Simulation summary

With DFT (PBEsol), we obtain for tetragonal (P42/nmc) HfO2 with Pr on 12.5% of the cation sites and compensating vacancies on 3.12% of the O sites (stress-free, one quasi-random Hf28Pr4O62 cell) (remark: not checked against measurements; the tetragonal cell is distorted, and is tetragonal only on average; the cell is held, and may deform if free) a mean optical dielectric constant of 5.09.
With DFT (PBEsol), we obtain for polar o-HfO2 co-doped on the cation sublattice with Ca (3.12%) and Nb (6.25%) (stress-free, one quasi-random Hf29Nb2CaO64 cell) (remark: not checked against measurements) a mean optical dielectric constant of 5.24.
With DFT-LDA, we obtain for O-deficient, Nd-doped monoclinic ZrO2 (P21/c), 18.8% of cation sites holding Nd and 4.69% of O sites empty for charge neutrality (stress-free, one quasi-random Zr26Nd6O61 cell) (remark: not checked against measurements) a mean optical dielectric constant of 5.09.
With DFT-LDA, we obtain for the tetragonal polymorph of HfO2 (P42/nmc) with silicon replacing 18.8% of the host cations (stress-free, one quasi-random Hf26Si6O64 cell) (remark: not checked against measurements; the tetragonal cell is distorted, and is tetragonal only on average) a mean optical dielectric constant of 4.87.
With DFT (PBEsol), we obtain for tetragonal P42/nmc Hf0.5Zr0.5O2 with Ga substituting 6.25% of the cation sites and charge-compensating vacancies on 1.56% of the O sites (clamped to the polar phase's (001) plane at -2% biaxial strain, in its own lowest orientation, one quasi-random Hf15Zr15Ga2O63 cell) (remark: not checked against measurements; the tetragonal cell is distorted, and is tetragonal only on average) a mean optical dielectric constant of 5.26.
Calculations on tetragonal P42/nmc ZrO2 with Er substituting 6.25% of the cation sites and charge-compensating vacancies on 1.56% of the O sites (clamped to the polar phase's (001) plane at -2% biaxial strain, in its own lowest orientation, one quasi-random Zr30Er2O63 cell) with DFT (PBEsol) (remark: not checked against measurements) yield a mean optical dielectric constant of 5.52.
With DFT-LDA, we obtain for tetragonal (P42/nmc) HfO2 with La on 12.5% of the cation sites, Ti on 6.25% of the cation sites and compensating vacancies on 3.12% of the O sites (stress-free, one quasi-random Hf26La4Ti2O62 cell) (remark: not checked against measurements; the tetragonal cell is distorted, and is tetragonal only on average) a mean optical dielectric constant of 5.21.
With r2SCAN meta-GGA, we obtain for polar orthorhombic HfO2 whose cation sites are 6.25% La and 6.25% Y, with 3.12% of the O sites vacant to compensate (stress-free, one quasi-random Hf28La2Y2O62 cell) (remark: not checked against measurements) a mean optical dielectric constant of 4.60.
With DFT (PBEsol), we obtain for tetragonal (P42/nmc) ZrO2 co-doped with Y on 12.5% and Ge on 6.25% of the cation sites, with compensating vacancies on 3.12% of the O sites (stress-free, one quasi-random Zr26Y4Ge2O62 cell) (remark: not checked against measurements) a mean optical dielectric constant of 5.32.
Calculations on tetragonal P42/nmc HfO2 with Sr substituting 3.12% of the cation sites and charge-compensating vacancies on 1.56% of the O sites (clamped to the polar phase's (111) plane at +3% biaxial strain, in its own lowest orientation, one quasi-random Hf31SrO63 cell) with DFT (PBEsol) (remark: not checked against measurements; the tetragonal cell is distorted, and is tetragonal only on average) yield a mean optical dielectric constant of 5.05.
Calculations on (Al, Ta)-codoped t-HfO2 (P42/nmc) with dopants on 6.25% and 6.25% of cation sites, respectively (clamped to the polar phase's (001) plane at 0% biaxial strain, in its own lowest orientation, one quasi-random Hf28Al2Ta2O64 cell) with DFT-LDA (remark: not checked against measurements; the tetragonal cell is distorted, and is tetragonal only on average) yield a mean optical dielectric constant of 5.07.
With DFT (PBEsol), we obtain for the tetragonal polymorph of Hf0.25Zr0.75O2 (P42/nmc) with cerium replacing 6.25% of the host cations (stress-free, one quasi-random Zr23Hf7Ce2O64 cell) (remark: not checked against measurements) a mean optical dielectric constant of 5.66.